First-principles data

crystal & symmetry & system & functional & remark & result \\
\hline
W3Co & Pm-3n & - & MS1 & - & DOS within ~0.4 eV of E_F 0.815 states/eV per atom; spin polarization near the Fermi level -16.69 %; maximum local spin moment 1.457 μ_B \\
CNZr4 & Cmmm, #65 & - & r2SCAN & - & DOS within ~0.4 eV of E_F 0.559 states/eV per atom \\
CdCu4O6Sr & Pmm2, #25 & +3.6% biaxial strain parallel to (001), zero out-of-plane strain & r2SCAN & - & DOS within ~0.4 eV of E_F 0.311 states/eV per atom; average in-plane stress (tensile positive) 10.38 GPa \\
FeIr3 & P4/mmm & +0.75% biaxial strain in the (001) plane & LDA & - & DOS within ~0.4 eV of E_F 1.156 states/eV per atom; maximum local spin moment 1.779 μ_B \\
Hf3Sn2Ta3 & R32, #155 & - & HSE06 & - & DOS within ~0.4 eV of E_F 0.739 states/eV per atom; largest normal-mode wavenumber at the simulation cell's Brillouin-zone center 211.0 cm^-1; energy of mixing ΔE_mix (reference states: Hf3Sn and Ta3Sn, both in space group Pm-3n) 59.20 meV per atom \\
C5Ge4Si3 & P3m1, #156 & - & r2SCAN & - & DOS within ~0.4 eV of E_F 0.144 states/eV per atom \\
Hf2MoSe8Zr & C2/m, #12 & - & HSE06 & not the ground state & DOS within ~0.4 eV of E_F 0.201 states/eV per atom; spin polarization near the Fermi level 68.63 %; maximum local spin moment 1.795 μ_B \\
ordered Zr0.25Ti0.75Te2 & R-3m, #166 & -1.5% axial strain in the [1-100] direction & LDA & - & DOS within ~0.4 eV of E_F 0.500 states/eV per atom; strain-induced change in total energy 1.565 meV per atom; tension-positive uniaxial stress -1.155 GPa \\
tantalum digermanide & I4/mcm, #140 & - & AM05 & - & DOS within ~0.4 eV of E_F 0.577 states/eV per atom \\
MgMnPt2 & Pmmm, #47 & under uniaxial strain of +2.25% in the [110] direction, other dimensions fixed & AM05 & - & DOS within ~0.4 eV of E_F 0.363 states/eV per atom; maximum local spin moment 3.845 μ_B \\
AlAuZr & Amm2, #38 & - & mBEEF & doubtful: the cells may differ in a second way, such as a distortion that only some of them made, so their differences needn't come from the stated change & DOS within ~0.4 eV of E_F 0.576 states/eV per atom \\
NbAu2Ga & Cmmm & - & vdW-DF-C09 & - & DOS within ~0.4 eV of E_F 0.549 states/eV per atom \\
ordered MgAl1.5In1.5 & C222, #21 & - & HSE12 & - & DOS within ~0.4 eV of E_F 0.326 states/eV per atom; largest normal-mode wavenumber at the simulation cell's Brillouin-zone center 236.4 cm^-1; energy of mixing ΔE_mix (reference states: MgIn3 and MgAl3, both in space group I4/mmm) 65.96 meV per atom \\
delta-WN & P-6m2 & - & WC & - & DOS within ~0.4 eV of E_F 0.518 states/eV per atom \\
Ga2AlB3N2Sb4 & Cm & - & r2SCAN & - & DOS within ~0.4 eV of E_F 0.189 states/eV per atom; Voigt–Reuss–Hill shear modulus 42.76 GPa; Young's modulus (Voigt–Reuss–Hill average) 109.4 GPa; VRH Poisson's ratio 0.279; polycrystalline longitudinal elastic wave velocity v_l 5.017 km s⁻¹; polycrystalline transverse sound velocity 2.777 km s⁻¹ \\
ordered In0.25Ga0.25Al0.5Sb0.5As0.5 & Cm, #8 & - & HSE06 & - & DOS within ~0.4 eV of E_F 0.346 states/eV per atom \\
CdCo4Ge4In & C2/m, #12 & - & LDA & - & DOS within ~0.4 eV of E_F 0.704 states/eV per atom \\
NbNiTi2 & Cmmm, #65 & - & optB88-vdW & - & DOS within ~0.4 eV of E_F 1.204 states/eV per atom \\
ordered YCo2Si0.5Ge0.5As & Amm2, #38 & - & HSE06 & - & DOS within ~0.4 eV of E_F 0.318 states/eV per atom; spin polarization near the Fermi level -8.10 %; maximum local spin moment 1.078 μ_B; energy of mixing ΔE_mix (reference states: YCo2SiAs and YCo2GeAs, both in space group I4mm) 23.95 meV per atom \\
RbKN2F & C2/m & - & AM05 & - & DOS within ~0.4 eV of E_F 0.409 states/eV per atom \\
HfRu6Sc3Zr2 & Immm, #71 & - & r²SCAN+rVV10 & - & DOS within ~0.4 eV of E_F 0.467 states/eV per atom; energy of mixing ΔE_mix (reference states: ScZrRu2 and ScHfRu2, both in space group Fm-3m) -0.012 meV per atom \\
LaLuSSe & Cm, #8 & - & PBEsol & - & DOS within ~0.4 eV of E_F 0.450 states/eV per atom; largest normal-mode wavenumber at the simulation cell's Brillouin-zone center 293.7 cm^-1 \\
AlPdRhZn & Imm2, #44 & - & optPBE-vdW & - & DOS within ~0.4 eV of E_F 0.390 states/eV per atom \\
ordered ZrVSn0.75Ge0.25 & I4mm, #107 & - & r2SCAN & - & DOS within ~0.4 eV of E_F 0.534 states/eV per atom; Voigt–Reuss–Hill shear modulus 37.30 GPa; Young's modulus (Voigt–Reuss–Hill average) 102.3 GPa; largest normal-mode wavenumber at the simulation cell's Brillouin-zone center 284.2 cm^-1; energy of mixing ΔE_mix (reference states: ZrVSn and ZrVGe, both in space group P4/nmm) 16.11 meV per atom; VRH Poisson's ratio 0.372 \\